First-principles data

crystal, case, method, remark, nuclear quadrupole coupling constant C_Q of ¹⁷O [MHz]
amorphous InGaZnO4 (cooled at 3 K/ps), "O atom (bonded to 1 In, 1 Ga and 1 Zn; 3.00 Å from the defect) at an O vacancy (charge +2; the missing O was bonded to 2 In and 1 Ga; nearest metals In at 2.5 Å, In at 2.6 Å, Ga at 2.6 Å, Ga at 3.2 Å and Zn at 3.2 Å)", LAK on r2SCAN geometries, such values missed their lab check; a learned potential made the glass, 5.89